Computed values

hybrid DFT (HSE06) run on c-BN, Mn atom occupying a B lattice site, charge -1, spin 5/2, about Td symmetry, nucleus: B with 4 N at 1.50 to 1.59 Å, 2.6 Å from the atom with the most spin, mean of 12 alike (remark: in a test radical the isotropic part was over 25% off the all-electron value) finished: ¹¹B isotropic HFCC = 2.22 MHz, axial part b of the boron-11 hyperfine tensor (where A∥ = a + 2b) = 1.26 MHz